Simulation summary

With r²SCAN, we obtain for the (0001) face of hexagonal Ti3Ga2B4 (space group P-6m2, No. 187) an E_surf of 0.91 J/m^2.